Simulation summary

Q: What does r2SCAN+rVV10 give for PdTe(0001) grown on LaSeF(0001), lattice match 4?
A: The minimum distance across the interface d_min is 2.51 Å and the dipole-induced potential shift at the interface is -0.0638 eV.

Task: estimate the r2SCAN+rVV10 result for BaMg₂Bi₂(0001) grown on trigonal SiO₂(011̄1).
Answer: minimum distance across the interface d_min 1.85 Å